Computed values

cubic Mo (molybdenum) in Im$\bar{3}$m, N bound to a monovacancy, nitrogen with 5 Mo in its first coordination shell by r²SCAN => d$_{min}$(N-Mo) 2.03 Å, distance from N to the nearest ideal Mo lattice site (vacant) 1.38 Å